GGA-PBEsol run on ZnGeN2 (space group R3m), (11-20) surface, 9.6 Å film finished: surface energy per unit area = 1.32 J m-2
HSE run on LaY5Bi6 (space group C2/m), (010) surface, 20.0 Å film (remark: doubtful: it includes the strain energy of another functional's geometry) finished: surface energy per unit area = 1.04 J m-2